First-principles data

1. Al₂In₂AsSb₃ (Pm), indium-site gallium (next to 4 Sb), 1 in 8: optB88-vdW (remark: doubtful: the k-points may have missed a band edge, or a crossing of bands) theoretical energy of the lowest unoccupied state relative to the highest occupied state 0.047 eV
2. W₂SSeTe₂ (P3m1), neutral vacant selenium site, 24-atom cell: HSE theoretical energy of the lowest unoccupied state relative to the highest occupied state 0.144 eV
3. CaV2O5 (Pmmn): HSE theoretical energy of the lowest unoccupied state relative to the highest occupied state 3.382 eV, maximum local spin moment 0.699 μB
4. SnGe₃S₂Te₂ (Pm), germanium-site aluminum (next to 1 S), 1 in 12: r²SCAN theoretical energy of the lowest unoccupied state relative to the highest occupied state 0.000 eV
5. SnS₂ (I4₁/amd), sulfur-site germanium, 1 in 16: GGA-PBEsol theoretical energy of the lowest unoccupied state relative to the highest occupied state 0.000 eV
6. ZrSeTe (P21/m), Br substituting for Te, 25% Br: BEEF-vdW theoretical energy of the lowest unoccupied state relative to the highest occupied state 0.000 eV
7. Ge₂Si (Pmm2), neutral vacant germanium site (site 5 of 8), 48-atom cell: HSE theoretical energy of the lowest unoccupied state relative to the highest occupied state 0.000 eV
8. rhombohedral perovskite GaLaO₃, lanthanum-site neodymium, 25% Nd: r²SCAN theoretical energy of the lowest unoccupied state relative to the highest occupied state 2.202 eV
9. Sb₆Se₄Te₅ (P1̄), neutral hydrogen interstitial defect, 30-atom cell: HSE06+D3(BJ) theoretical energy of the lowest unoccupied state relative to the highest occupied state 0.000 eV
10. CrLaP₂O₈ (P3̄), phosphorus-site germanium, 1 in 6: HSE theoretical energy of the lowest unoccupied state relative to the highest occupied state 2.056 eV, M_tot per cell 8 μB, maximum local spin moment 2.568 μB
11. Cd₂MgSe₃ (C2/m), selenium-site arsenic (next to 5 Cd and 1 Mg), 1 in 18: GGA-PBEsol theoretical energy of the lowest unoccupied state relative to the highest occupied state 0.000 eV
12. Al₂InAs₂Sb (P3m1), neutral vacant antimony site (next to 4 In), 48-atom cell: HSEsol theoretical energy of the lowest unoccupied state relative to the highest occupied state 0.000 eV
13. In₈TeS₂Se₅ (P3m1), sulfur-site phosphorus (site 1 of 2), 1 in 6: N12 theoretical energy of the lowest unoccupied state relative to the highest occupied state 0.000 eV
14. In3AlAs2Sb2 (R3m): MS1 theoretical energy of the lowest unoccupied state relative to the highest occupied state 0.000 eV
15. ZnIn5As5Sb (Fmm2), middle pair: GGA-PBEsol theoretical energy of the lowest unoccupied state relative to the highest occupied state 0.000 eV
16. pyrochlore In₂Ge₂O₇, oxygen-site arsenic (4-fold site), 1 in 28: HISS theoretical energy of the lowest unoccupied state relative to the highest occupied state 1.830 eV, M_tot per cell 1 μB, maximum local spin moment 0.337 μB
17. Ga8TeSe3S4 (Pm), neutral Ga-on-Se antisite (site 2 of 3), 32-atom cell: HSE06+D3(BJ) theoretical energy of the lowest unoccupied state relative to the highest occupied state 0.000 eV
18. Zn₅Hg₂Se₇ (Imm2), mercury-site copper, 1 in 4: HSE theoretical energy of the lowest unoccupied state relative to the highest occupied state 0.000 eV
19. Bi₃Te₂Se (P3̄m1): HSE theoretical energy of the lowest unoccupied state relative to the highest occupied state 0.000 eV
20. ordered CoGe₀.₃₇₅Si₀.₆₂₅ (R3), cobalt-site iridium (site 3 of 4), 1 in 16: SG4 theoretical energy of the lowest unoccupied state relative to the highest occupied state 0.000 eV
21. Pt₄Ti₄GeSi₃ (I4̄2m), neutral titanium-on-platinum antisite defect, 24-atom cell: DD-RSH-CAM theoretical energy of the lowest unoccupied state relative to the highest occupied state 0.059 eV, M_tot per cell 4 μB, maximum local spin moment 1.178 μB
22. InAs (P4₂/mnm): SOGGA theoretical energy of the lowest unoccupied state relative to the highest occupied state 0.000 eV
23. SnAgAsTe₃ (P2₁/m), arsenic-site silicon, 25% Si: r²SCAN theoretical energy of the lowest unoccupied state relative to the highest occupied state 0.000 eV
24. SnGeSi₂O₈ (P2/m), neutral vacant silicon site, 48-atom cell: DD-r2SCANH theoretical energy of the lowest unoccupied state relative to the highest occupied state 3.362 eV, M_tot per cell 4 μB, maximum local spin moment 0.778 μB